First-principles data

orthorhombic InGaAsBi (Pmm2) was studied in PET-OMAD-S (machine-learned potential), where its lowest zone-centre optic mode frequency (negative when imaginary) equals 38.35 cm-1.
cubic CaH2 (Fm-3m) was studied in vdW-DF-C09, where its lowest zone-centre optic mode frequency (negative when imaginary) equals 684.0 cm-1.